{"formula": "V on Si's site with added H near the interface of nitrided SiO2 on the polar faces of 4H-SiC", "case": "3.1 Å into the 4H-SiC from interface 1, the Si face, (0001), of 4H-SiC against nitrided SiO2", "xc": "hybrid DFT (HSE06)", "remark": "one site in one model; shallow levels aren't counted", "stable charge state at the VBM of 4H-SiC [e]": 2, "stable charge state at the CBM of 4H-SiC [e]": -2}